tetragonal Ga2Ni3W in P4/mmm, #123 by r2SCAN → formation energy -0.20 eV/atom